Simulation summary

CsPrSiO4 in P2_1/m by HSE06 (remark: 4f levels left out) => calculated band gap 6.24 eV